Formula	Symmetry	Case	Theory	V/N [A^3/atom]
L10 PtNi	-	-	WC	13
cubic rubidium tribromoplumbate	-	-	MACE-MPA-0 (machine-learned potential)	43
intermetallic CoPd	#166	under uniaxial strain of +1.5% in the [0001] direction	PET-OMat-S (machine-learned potential)	13
tantalum tungsten selenide (TaWSe4)	#164	-	rev-vdW-DF2	21